| Compound | Theory | Separation work [J m⁻²] | Shortest distance across the interface [angstrom] | Interface dipole barrier [eV] |
|---|---|---|---|---|
| P-31m BaSb2O6(10-11) on R-3c Al2O3(01-12) | r2SCAN+rVV10 | 1.64 | 1.79 | 0.00631 |
| film of cubic NaI(100) on monoclinic SrBi2O4(100) | r2SCAN+rVV10 | 0.249 | 2.50 | 0.651 |